Computed values

[r2SCAN] cesium arsenide Cs3As (space group P6_3cm): E_g (r2SCAN, no SOC) = 0.45 eV